{"formula": "trigonal Ti4Cd3ZnB7", "sg": "P-3m1", "xc": "r²SCAN", "energy of formation [eV/atom]": -0.78}
{"formula": "orthorhombic LaTmP2S2", "sg": "Pnma", "case": "against: TiO2", "xc": "G₀W₀@r2SCAN", "remark": "4f levels left out", "computed band gap by G0W0 [eV]": 1.02}
{"formula": "monoclinic AgVMoO5(TeO3)", "sg": "P2_1/c", "xc": "r²SCAN", "density [g/cm³]": 4.67, "cohesive energy [eV/atom]": 4.87}
{"formula": "RhMoTe4", "sg": "C2/m", "xc": "r2SCAN+D4", "energy of formation [eV/atom]": -0.34}